DFT results

intermetallic ZrBi$_3$ in I4/mcm by r2SCAN+D4 => theoretical band gap E$_g$ 0.00 eV
MnP-type ZrTe in Pnma by r2SCAN+rVV10 => theoretical band gap E$_g$ 0.00 eV
intermetallic Sc$_{14}$Hf$_3$Zn$_{31}$ in P3m1 by r2SCAN => average volume per atom 17.2 Å³/atom
ordered Na$_{0.75}$Li$_{0.25}$NbO$_3$ in R$\bar{3}$, element: Na by PBEsol => sodium binding energy (weakest-bound atom) 4.83 eV, potential vs. Na metal for removing the least tightly bound Na atom 4.83 V, effective volume of the most weakly bound Na atom -14.1 Å3, M$_{tot}$(cell with one Na atom removed) − M$_{tot}$(pristine cell) 1 μ_B, onset potential for sodium extraction 4.83 V
SrHfN2 in P4/nmm by HSE06 => theoretical smallest direct band-gap energy E$_g$,dir 2.60 eV, theoretical band gap including spin-orbit coupling 2.52 eV
lithium tin bromide Li$_2$SnBr$_6$ in P4$_2$/mnm by r2SCAN => theoretical smallest direct band-gap energy E$_g$,dir 1.66 eV
intermetallic VGaAl$_2$ in I4/mmm by r2SCAN+rVV10 => shear modulus G 90 GPa, E 220 GPa
BCTi$_2$ in Cmcm by r2SCAN => average volume per atom 10.5 Å³/atom
aluminum chromium oxide AlCrO$_3$ in R3c by HSE06 => highest magnetic moment on any atom 2.47 μ_B, μ_0M_s 0.77 T, ferromagnetic stabilization energy relative to the lowest competing magnetic order 6 meV per magnetic atom
ordered CaMg$_{0.5}$Cd$_{0.5}$S$_2$ in P2/m by r2SCAN+rVV10 => average volume per atom 20.7 Å³/atom
BeGa$_2$O$_8$Si$_2$ in I4$_1$/acd by r2SCAN => shear modulus G 116 GPa, E 294 GPa
strontium zinc gallium oxide SrZnGaO in P4/nmm by r2SCAN => heat of formation -1.39 eV atom⁻¹